DFT results

With MACE-MPA-0 (machine-learned potential), we obtain for tetragonal URhGa5 in No. 123 (under uniaxial strain of +1.6% in the [100] direction) a cell volume per atom of 19 Å3/atom.

Calculations on orthorhombic B3N in No. 65 with r2SCAN+rVV10 yield a cell volume per atom of 15 Å3/atom.